AlGa3Te3Se [Cm], +1% biaxial strain parallel to (001) by HSE06+D3 -> longest Ga bond length in the first coordination shell 2.657 Å, ε_⊥ (normal to the (001) plane) -0.687 %
AlGaO3 [C2/c], -0.8% biaxial strain parallel to (001) by r²SCAN -> longest Ga bond length in the first coordination shell 1.876 Å, ε_⊥ (normal to the (001) plane) 0.616 %
FeCo6Ga3 [P2_1/m], uniaxial [100] strain of +3% by GGA-PBEsol -> longest Ga bond length in the first coordination shell 2.954 Å, avg. transverse strain ε_T -0.974 %
NiGa2S4 [C2/m], -1.5% biaxial strain in the (001) plane by rev-vdW-DF2 -> longest Ga bond length in the first coordination shell 2.327 Å, ε_⊥ (normal to the (001) plane) 0.857 %
Mg2Co2Ga3 [C2/m], +2% biaxial strain in the (001) plane by r²SCAN -> longest Ga bond length in the first coordination shell 3.220 Å, ε_⊥ (normal to the (001) plane) -1.898 %
In3Ga2As3Sb2 [Imm2] by r²SCAN -> longest Ga bond length in the first coordination shell 2.646 Å
ordered Ag2In0.5Ga0.5 [Cmcm], -0.5% biaxial strain parallel to (100) by r²SCAN -> longest Ga bond length in the first coordination shell 2.926 Å, ε_⊥ (normal to the (100) plane) 0.373 %
CeGa [Cmcm], -1% biaxial strain parallel to (001) by GGA-PBEsol -> longest Ga bond length in the first coordination shell 2.572 Å, ε_⊥ (normal to the (001) plane) 0.729 %
ScGa2AlN4 [Pm], 4 GPa by r²SCAN -> longest Ga bond length in the first coordination shell 1.992 Å, volume change -2.089 %
Ca3Cu3Ga6Sn2Si [C2], at 3 GPa by r²SCAN -> longest Ga bond length in the first coordination shell 2.663 Å, volume change -3.980 %
In3Ga4SbAs6 [Cm], -1% biaxial strain in the (001) plane by r²SCAN -> longest Ga bond length in the first coordination shell 2.615 Å, ε_⊥ (normal to the (001) plane) 0.573 %
BaRu2Ga5 [Immm], +0.5% biaxial strain parallel to (001) by r²SCAN -> longest Ga bond length in the first coordination shell 3.256 Å